Computed values

[PBEsol ΔSCF on r2SCAN+rVV10 geometries] am-Ta2O5 with a surface OH concentration of 4.7 per nm², surface Ta atom (bonded to 5 O, and to O of the adsorbate; 1.9 Å below the adsorbate-free surface's top heavy atom) beside intact adsorbed EtOH, adsorbate coverage of 0.79 per nm² (remark: its lab check passed, but had no case like this; one small patch, and a learned potential made the glass; the surface is metastable, as it has a lower form; its calibration, in a metal, may not carry over; less sure for a transition metal in a compound): core-level Ta 4f7/2 binding energy (from the vacuum level of the adsorbate-free surface, calibrated to one measured line) = 30.81 eV
[PBEsol on HSE06 geometries] wurtzite AlN (P63mc), Y on Al's site next to Zn on Al's site, charge 0, spin 1/2, about Cs symmetry, nucleus: Y with 5 N at 2.14 to 2.82 Å, part of the defect, 2.17 Å from the atom with the most spin: net spin on the atom (in its Voronoi cell) = 0.029 electrons
[DFT (PBEsol)] diffusion of the pair of substitutional O and a vacancy on N sites along the Σ3 (112)[1-10] symmetric tilt grain boundary in rock-salt TiN (remark: not checked against measurements): migration barrier (along [1-10]) = 2.67 eV, migration barrier (along [11-1]) = 3.84 eV, migration barrier in the easiest direction minus the bulk's = -0.69 eV, migration barrier in the easiest direction minus the bulk's, plus the segregation energy = -1.83 eV
[rev-vdW-DF2 on r2SCAN+rVV10 geometries] SrTiO3 (amorphous), reaction Sr-O + H2 → Sr-H + H-O of one molecule with one Sr-O bond, single 2.54 Å bond chosen for low E_TS, 7 O around the attacked Sr, 1 Ti and 3 Sr around the leaving O, whose other bonds make 100°, 104° and 146° with this one (remark: the same calculation in r2SCAN+rVV10 missed its lab check on reaction energies; a learned potential made the glass; other bonds change too; the search is unsure in glasses with a metal; reducing the cations instead may be far more favourable; the attacked bond doesn't fully break): reaction energy (from the free gas and the empty glass, negative if favourable) = 0.36 eV